DFT results

When hexagonal barium tantalum oxide Ba$_4$Ta$_2$O$_9$ in No. 176 (ε$_{biax}$ = +2.4% in the (0001) plane) is calculated with HSEsol, the calculated min. direct gap is 5.621 eV.
We ran PBEsol on Zr4C3N in R-3m and found that its enthalpy of formation is -1.2 eV/atom.
When hexagonal intermetallic MoPt in No. 187 (biaxially strained by -3% in the (0001) plane, cell otherwise fixed) is calculated with MEAM (force field), the lowest optical phonon frequency at Γ (imaginary shown as negative) is 96.58 cm^-1.
We ran GFN1-xTB (tight binding) on rhombohedral Ge$_3$Si in No. 166 (biaxially strained by +1.5% in the (0001) plane, cell otherwise fixed) (remark: without LO-TO splitting) and found that its highest Γ-point phonon frequency is 361 cm^-1.